Computed values

Crystal; Case; Theory; Remark; Result
amorphous indium gallium zinc oxide with an atomic ratio of In:Ga:Zn = 4:1:1; "In atom (bonded to 5 O; 3.90 Å from the defect) at an O vacancy with one H 2.9 Å away (charge -1; as H on metal; the missing O was bonded to 3 In and 1 Zn; the metals nearest to the vacant site are In at 1.9 Å, In at 2.1 Å, Zn at 2.2 Å, In at 2.2 Å and In at 3.6 Å)"; LAK on r2SCAN geometries; "such values missed their lab check, which had only other elements; a learned potential made the glass; it may ionize in a larger cell; metals trap two of the electrons, and in HSE06 such forms are almost never as stable as charge +1"; ¹¹⁵In NMR quadrupolar coupling parameter C_Q -217 MHz
amorphous SiO2 with a surface OH density of 4.1 nm⁻²; band of the symmetric C-H stretch of CH3 bonded to Si (2 modes per cell) at the reacting site after the step O-H* + SiMe3(OMe) → O-SiMe2(OMe)* + CH4, cell covering 1.5 square nanometres; r2SCAN+rVV10; "not checked against measurements; one small patch, and a learned potential made the glass; the product may have lower forms"; out-of-plane IR intensity per cell 0.9 km/mol
LiF(100) facet; ligand transfer F* + Al(NMe2)3 → NMe2* + AlF(NMe2)2, which hands NMe2 to a top Li atom (originally bonded to 5 F), simulation cell with a 1.18 nm² cross-section parallel to the surface; r2SCAN+rVV10; "not checked against measurements; a surface atom is also pulled from its site; the product has a lower form"; "energy of reaction between the separated reactants and the separated products 2.77 eV; product desorption energy 2.07 eV"
fluorinated m-HfO2(001) with 7.6 bridging F/nm²; Ti atom (bonded to 4 Cl, and to O of the surface) of intact adsorbed TiCl4, coverage = 0.95/nm2; PBEsol ΔSCF on r2SCAN+rVV10 geometries; "not checked against measurements; one of several forms of this termination; the surface is metastable, as it has a lower form; less sure, as electrons probably drifted into a level that the hole pulls down; less sure for a transition metal in a compound"; Ti 2p3/2 chemical shift referenced to the titanium atom bonded to 4 Cl in the free TiCl4 molecule -1.02 eV
C on Si's site near the interface of SiO2 on the polar faces of 4H-SiC; 2.3 Å into the amorphous SiO2 from interface 2, the C face, (000-1), of 4H-SiC against SiO2, at a site bonded to 4 O; r2SCAN meta-GGA; "one site in one model; one charge is only metastable; includes a wider rearrangement of the stack; the same calculation in HSE06 missed its lab check"; (+1/0) charge transition level above the VBM of 4H-SiC -0.40 eV
Ni(CH2CHCH2)2* → Ni(CH2CHCH2)* + CH2CHCH2* on N(CH3)2-precovered (2.6 nm⁻²) Ni/Si-terminated NiSi(111); 1.16 nm² of surface per periodic cell; RPBE//rev-vdW-DF2; "the layer rearranges into a higher form than its reference, and a lower one may exist; no saddle was found on the path; it binds differently on the clean surface"; coverage-induced shift of the proposed path's energy maximum (vs. clean surface, gas-phase reference) 2.12 eV
amorphous In-Ga-O with In:Ga = 3:1; "In atom (bonded to 5 O; 3.58 Å from the defect) at interstitial H (charge +1; as a hydroxyl; nearest metals Ga at 2.5 Å, In at 2.5 Å, Ga at 2.7 Å, In at 2.7 Å and Ga at 3.0 Å)"; r2SCAN meta-GGA; "such values missed their lab check, which had only other elements; a learned potential made the glass; includes a lasting rearrangement of the glass"; "¹¹⁵In NMR quadrupolar coupling parameter C_Q 276 MHz; EFG asymmetry parameter η 0.47"
hexafluorobutadiene adsorbed on Si(111), with one Cl on each top Si atom; molecularly adsorbed at 0.87 per nm²; RPBE-D3//r2SCAN+rVV10; not checked against measurements; energy of adsorption, negative when adsorption is favorable -0.21 eV